DFT results

## F-terminated Ge(111), reaction H2(g) + F* → H* + HF(g) (exchange with a surface group; the two bonds swap partners) at a surface Ge atom, 1.25 nm² surface cell
r2SCAN+rVV10 results
r(H-Ge), bond formed, in the product geometry: 1.53 angstrom